According to DFT-r2SCAN, Cl diffusion along the Σ3 (112)[1-10] symmetric tilt grain boundary in bcc W (remark: this method missed its lab check; may depend on the cell's width) has a migration barrier of the pair of substitutional Cl and a vacancy on W sites (along [1-10]) of 3.07 eV.